Calculated properties

According to PBEsol+U, the (10-11) surface of MgZn2N2 [P-3m1] (12.8 Å film) has a computed bandgap energy of 0.64 eV.
At the r²SCAN level, Pt4Pd5In4 [P-1] shows a DOS near EF (about ±0.4 eV) of 0.401 states/eV per atom.
At the HSE06 level, the (100) Ta3Mo5 surface [I4mm] (11.2 Å thick) shows a DOS near EF (about ±0.2 eV) of 0.570 states/eV per atom.
According to GGA-PBEsol, a Br_Te center in A15 Nb3Te (1 out of 16) has a DOS near EF (about ±0.4 eV) of 0.537 states/eV per atom.